crystal & case & method & remark & size of the quadrupole coupling C_Q of ¹⁷O (mean over 21 sites) [MHz] & size of the quadrupole coupling C_Q of ¹⁷O (lowest of 21 sites) [MHz] & size of the quadrupole coupling C_Q of ¹⁷O (highest of 21 sites) [MHz] & scatter (1σ) of the size of the quadrupole coupling C_Q of ¹⁷O (over 21 sites) [MHz] \\
\hline
non-crystalline In–Ga–Zn oxide with [In]:[Ga]:[Zn] = 2:1:2 & O atom (of those within 4 Å) whose 1s level changes most at an O vacancy holding one H (charge +1) & LAK on r2SCAN geometries & such values missed their lab check; a learned potential made the glass; some sites include a lasting rearrangement of the glass & 3.21 & 1.47 & 5.45 & 1.13 \\